DFT results

TiTa₃O₆ (R3̄) / r2SCAN+U / Vzz at the Ti nucleus 1.51 ×10²¹ V/m² / asymmetry parameter η of the Ti EFG tensor 0.00 / absolute value of the nuclear quadrupole coupling constant of titanium 8.99 MHz / highest Ti NQR frequency 1.93 MHz / Vzz at the Ta nucleus 15.0 ×10²¹ V/m² / asymmetry parameter η of the Ta EFG tensor 0.94
orthorhombic BaBr₂ / r2SCAN+rVV10 / Vzz at the Ba nucleus -4.93 ×10²¹ V/m² / asymmetry parameter η of the Ba EFG tensor 0.81 / absolute value of the nuclear quadrupole coupling constant of barium 28.1 MHz / highest Ba NQR frequency 15.5 MHz
EuMo₂Ge₂N (P4/mmm) / DFT-r2SCAN / Vzz at the Eu nucleus -3.20 ×10²¹ V/m² / asymmetry parameter η of the Eu EFG tensor 0.00 / absolute value of the nuclear quadrupole coupling constant of europium 69.8 MHz / highest Eu NQR frequency 20.9 MHz / Vzz at the Mo nucleus 12.0 ×10²¹ V/m² / asymmetry parameter η of the Mo EFG tensor 0.17
Rh₃PdSn₂ (Cmmm) / DFT-r2SCAN / Vzz at the Pd nucleus 2.54 ×10²¹ V/m² / asymmetry parameter η of the Pd EFG tensor 0.74 / absolute value of the nuclear quadrupole coupling constant of palladium 40.5 MHz / highest Pd NQR frequency 11.2 MHz / Vzz at the Sn nucleus -4.24 ×10²¹ V/m² / asymmetry parameter η of the Sn EFG tensor 0.02